DFT results

We ran r²SCAN on the Si–B complex (Si_Al–B_Al) in wurtzite AlN (charge 0, C1 symmetry, atom: the defect's B, with 3 N as neighbours) and found that its highest single-atom vibrational wavenumber with all other atoms frozen is 709 cm-1, its single-atom vibrational frequency along the axis of intermediate stiffness with all other atoms frozen is 706 cm-1 and its lowest principal Einstein frequency of the atom with the rest of the lattice held fixed is 566 cm-1.
We ran r²SCAN on the Ga–Cl complex (Ga_Si–Cl_C) in 4H-SiC in P6₃mc (4H polytype, charge -2, C1 symmetry, atom: the defect's Cl, with 3 Si and 1 Ga as neighbours) and found that its highest single-atom vibrational wavenumber with all other atoms frozen is 328 cm-1, its single-atom vibrational frequency along the axis of intermediate stiffness with all other atoms frozen is 292 cm-1 and its lowest principal Einstein frequency of the atom with the rest of the lattice held fixed is 236 cm-1.
When the Mg–Ge complex (Mg_Ga–Ge_Ga) in hexagonal GaN (charge 0, C1 symmetry, atom: the defect's Mg, with 4 N as neighbours) is calculated with r²SCAN, the highest single-atom vibrational wavenumber with all other atoms frozen is 411 cm-1, the single-atom vibrational frequency along the axis of intermediate stiffness with all other atoms frozen is 396 cm-1 and the lowest principal Einstein frequency of the atom with the rest of the lattice held fixed is 378 cm-1.
When Be on Ga's site next to interstitial Li in zinc-blende GaAs in F-43m (charge 0, C3v symmetry, atom: the defect's Li, with 1 Be, 3 Ga and 6 As as neighbours) is calculated with r²SCAN (remark: may depend on the cell's size and k-points), the highest single-atom vibrational wavenumber with all other atoms frozen is 331 cm-1, the single-atom vibrational frequency along the axis of intermediate stiffness with all other atoms frozen is 330 cm-1 and the lowest principal Einstein frequency of the atom with the rest of the lattice held fixed is 330 cm-1.